{"compound": "CsTl(SO4)2", "space_group": "P-3, no. 147", "method": "r2SCAN", "enthalpy of formation [eV atom⁻¹]": -1.52}
{"compound": "Cs4Y3NpS8", "space_group": "R-3m, no. 166", "method": "r2SCAN+rVV10", "enthalpy of formation [eV atom⁻¹]": -2.11}
{"compound": "Y4ScMg", "space_group": "P4/mmm", "method": "r2SCAN", "enthalpy of formation [eV atom⁻¹]": 0.01}
{"compound": "Pd6SnTe2", "space_group": "I4mm", "method": "r2SCAN", "enthalpy of formation [eV atom⁻¹]": -0.43}
{"compound": "Ba4PtO", "space_group": "C2/c, no. 15", "method": "r2SCAN+rVV10", "enthalpy of formation [eV atom⁻¹]": -1.18}
{"compound": "Sc2MgIr3", "space_group": "Cmmm", "method": "r2SCAN", "enthalpy of formation [eV atom⁻¹]": -0.90}
{"compound": "Sc3VRu4", "space_group": "P4/mmm, no. 123", "method": "r2SCAN", "enthalpy of formation [eV atom⁻¹]": -0.55}
{"compound": "Ti5Ga2Te2", "space_group": "Cmce, no. 64", "method": "r2SCAN", "enthalpy of formation [eV atom⁻¹]": -0.63}
{"compound": "K2CeReO6", "space_group": "P4mm", "method": "r2SCAN+U", "enthalpy of formation [eV atom⁻¹]": -2.50}
{"compound": "MgCoCm2O6", "space_group": "P2_1/c, no. 14", "method": "r2SCAN+U", "enthalpy of formation [eV atom⁻¹]": -2.74}
{"compound": "CuIn2Te4", "space_group": "C2/m", "method": "r2SCAN+rVV10", "enthalpy of formation [eV atom⁻¹]": -0.26}
{"compound": "Tl3NpF7", "space_group": "Cm, no. 8", "method": "r2SCAN", "enthalpy of formation [eV atom⁻¹]": -2.88}